Computed values

| Formula | Case | Method | Remark | Activation energy from the adsorbed state [eV] | Energy of the activated complex with the isolated reactants taken as zero [eV] | Activation barrier for the reverse reaction, starting from the adsorbed products [eV] | Effective activation barrier E_eff (maximum height of any state above any preceding state, desorption included) [eV] |
|---|---|---|---|---|---|---|---|
| α-cristobalite SiO₂(101) with a single-silanol density of 4.9 nm⁻² | reaction O-Si(OEt)3* + N2H4 → O-Si(OEt)2(NHNH2)* + EtOH (co-reactant's ligand exchange; following O-H* + Si(OEt)4 → O-Si(OEt)3* + EtOH; the grafted Si is bonded to one O of the surface), periodic cell with a 1.63 nm² cross section | r2SCAN+rVV10 | this method missed its lab check on barriers; a higher saddle may lie on the way | 1.33 | 0.41 | 0.50 | 1.49 |